Q: What does r2SCAN+rVV10 give for W(NtBu)2(NMe2)2 adsorbed on Ge(100)-(2×1), with one H on each dimer atom (intact molecule, surface coverage 0.39 nm^-2)?
A: The E_def(surface) is 0.01 eV, the molecular deformation energy on adsorption is 0.02 eV, the interaction energy between the deformed adsorbate and the deformed surface is -0.76 eV and the nonlocal correlation contribution to the adsorption energy (dispersion) is -0.59 eV.

Q: What does PBEsol give for Ar diffusion along the Σ5 (210)[001] symmetric tilt grain boundary in fcc Rh (remark: the same calculation in r2SCAN missed its lab check; may depend on the cell's width)?
A: The change in diffusion activation energy from bulk to boundary (direction of lowest activation energy) is -0.78 eV and the Q_gb,min − Q_bulk + E_seg is -2.87 eV.

Q: What does transition-state theory with Eckart tunneling on PW6B95-D3(BJ)//ωB97X-D3(BJ) (ωB97X-V for some structures) give for the gas-phase proton-transfer reaction WCl6 + CH3CH2OH → W(CH3CH2O)Cl5 + HCl (remark: the same calculation in ωB97M-V missed its lab check on rates; part of the path wasn't followed, so the barrier may be higher)?
A: The log₁₀[k_∞(100 °C)/(cm³ molec⁻¹ s⁻¹)] is -23.7, the log₁₀[k_∞(200 °C)/(cm³ molec⁻¹ s⁻¹)] is -21.7, the log₁₀[k_∞(300 °C)/(cm³ molec⁻¹ s⁻¹)] is -20.4 and the log₁₀[k_∞(400 °C)/(cm³ molec⁻¹ s⁻¹)] is -19.4.

Q: What does r2SCAN give for a Ga atom (bonded to 5 O at 1.86 to 2.02 Å) in amorphous Ga2O3 (defect-free, quenched sample 6) (remark: such values missed their lab check; a learned potential made the glass)?
A: The ⁷¹Ga C_Q is -11.8 MHz and the η (EFG) is 0.72.

Q: What does r2SCAN ΔSCF give for a Zn atom (neighbours O at 1.89, 2.02, 2.03 and 2.05 Å; nearest metal In at 2.77 Å; 1.33 Å from the defect) at an O vacancy (charge +2; the missing O was bonded to 3 In and 1 Zn; nearest metals Zn at 1.3 Å, In at 2.3 Å, In at 2.4 Å, In at 2.9 Å and Zn at 3.2 Å) in amorphous In-Zn oxide (In:Zn = 5:1) (remark: not checked against measurements; a learned potential made the glass; includes a lasting rearrangement of the glass; without the cell's charged background, about 0.2 eV higher per unit of positive charge)?
A: The ΔE_B(Zn 2p) with respect to the pristine-film Zn average is 0.67 eV.

Q: What does r2SCAN+rVV10 give for an isolated Ag adatom on clean m-HfO2(-111)?
A: The shortest distance to an O atom at the most stable adsorption site is 2.28 Å, the z_ad − z_top(clean) at the lowest-energy site is 1.15 Å, the Bader charge in the ground-state adsorption site is 0.05 e and the Hirshfeld spin moment (absolute value) of the adsorbed atom at its global-minimum adsorption site is 0.61 μB.

Task: estimate the HSE06-D3(BJ)//r2SCAN+rVV10 result for the etch step (*C)3CH + HCl(g) → (*C)2CHCl + *CH (HCl breaking the C-C back bond) on H-terminated diamond(111) with a single H on every uppermost C atom (simulation cell of 0.88 nm²) (remark: its k-points omit Γ, so the gap may be too wide).
Answer: calculated energy gap E_g of the thin slab with its surface states prior to the reaction 3.75 eV, slab HOMO energy vs. vacuum before the reaction step -4.41 eV and E_LUMO − E_vac of the slab before reaction -0.66 eV

Task: estimate the r2SCAN on r2SCAN+rVV10 geometries result for a Sc atom (in C10H10O3Sc; bonded to 6 C, and to 2 O of the surface) of the adsorbed product of the step O-Sc(C5H5)2* + O3 → O-Sc(C5H5)(C5H5O3)* (earlier: ScCp3 binds at O-H and loses Cp as CpH) on α-cristobalite SiO2(101) with 4.9 single silanols per nm² (coverage 0.61 per nm²) (remark: the product may have lower forms).
Answer: ground-state Bader charge of Sc 1.93 e, final-state Bader charge of Sc, including the core-hole charge 1.82 e and Bader electrons gained by the adsorbate upon core-hole creation (overestimates the charge transfer) 0.27

Q: What does harmonic transition-state theory on RPBE//rev-vdW-DF2 give for the reaction C2H6* → 2 CH3* on Al/Cu-terminated η2-CuAl(001) (axes b < c < a)?
A: The log10 of the reverse rate coefficient in s⁻¹ per surface site at 300 °C, for unit coverages of the reacting species is -9.6 and the log10 of the reactive sticking coefficient at 300 °C is -20.8.

Q: What does TASK give for interstitial-type O defect near the boundary of non-crystalline ZrO2 on non-crystalline SiO2 (depth of 0.6 Å in amorphous ZrO2 from interface 1, 2 O neighbor(s) in charge state +2, 2 Si and 1 Zr neighbor(s) in charge state -2) (remark: one site in one model; includes a wider rearrangement of the stack; the defect moves or rebonds away from this site; not converged with the cell's size; an unsure charge correction; its depth differs with its charge; the same calculation in HSE06 missed its lab check)?
A: The defect level (+1/-2) above E_V of a-ZrO2 is 0.79 eV.

Task: estimate the PBEsol on HSE06 geometries result for Rh on the Al site in sapphire (Al2O3) (charge -2, spin 1, about C3 symmetry, nucleus: Al with 6 O at 1.78 to 2.00 Å, 3.59 Å from the atom with the most spin, mean of 3 alike) (remark: the isotropic part lacks core polarization).
Answer: ²⁷Al Fermi contact coupling A_iso 2.31 MHz and b(²⁷Al) = (A_∥ − A_iso)/2 0.42 MHz

Q: What does ωB97X-D3(BJ) give for vapor-phase BCl3 addition to CrO2Cl2 producing CrO(BCl2O)Cl3?
A: The Hirshfeld charge of Cr in the first reactant is 0.70 e, the B–Cl bond length (reacting bond, second reactant) is 1.74 Å, the Mayer bond order (MBO) of the reactive B–Cl bond in the second reactant is 1.33 and the Hirshfeld charge on B in the second reactant is 0.16 e.